crystal	symmetry	case	theory	remark	K0 [GPa]
SrMgCu2	P4/mmm	-	PET-OMat-S (machine-learned potential)	-	43
Pb4SSeTe2	R-3m	-	PET-MAD-S 1.6 (machine-learned potential)	-	45
PdPtSi	P6_3mc	-	PET-OMat-S (machine-learned potential)	-	162
VCrN	P-31m	2/2 superlattice	DFT (PBEsol)	-	303
CsNaZn2As2	P4mm	-	PET-OMat-S (machine-learned potential)	-	23
Ir2SnGe	P-6m2	1/1 superlattice	SOGGA	-	194
CeSnO4	R-3m	2/2 superlattice	r2SCAN meta-GGA	-	199
Ba4Cu3Ag3	P21/m	2 + 2 superlattice	PET-OMat-S (machine-learned potential)	-	25
CoPdPt6Si2Ge2	Pm	1/1 superlattice	PET-OMat-S (machine-learned potential)	-	167
HfTiPd6	P4/mmm	1/1 superlattice	DFT (PBEsol)	-	206
BaSrPb4	P2/m	1/1 superlattice	PET-OMAD-S (machine-learned potential)	doubtful: it relaxed to a cell whose proportions differ from the given one's by over 8%	30
PdPtB	Pmn2_1	1/1 superlattice	HSE06 hybrid DFT	-	209
TaNbB4	P6/mmm	2/2 superlattice	HSE06 hybrid DFT	-	317
ZrTaC2	R-3m	1 + 1 superlattice	rev-vdW-DF2	-	283
Mn4BC	Pbcm	2/2 superlattice	PET-OMat-S (machine-learned potential)	-	249
Cu2AlGaO4	P2/m	1/1 superlattice	SevenNet-l3i5 (machine-learned potential)	-	158